## orthorhombic Ba3GaS4Cl (Pnma), T/K = 300
r2SCAN+rVV10 results
lattice thermal conductivity within one 100 nm grain (a): 0.62 W/(m K)
lattice thermal conductivity within one 100 nm grain (b): 0.77 W/(m K)
lattice thermal conductivity within one 100 nm grain (c): 0.64 W/(m K)

## trigonal YFeTeO6 (P-31c), T/K = 600
r2SCAN+U results
lattice thermal conductivity within one 100 nm grain (a): 3.8 W/(m K)
lattice thermal conductivity within one 100 nm grain (b): 3.8 W/(m K)
lattice thermal conductivity within one 100 nm grain (c): 3.2 W/(m K)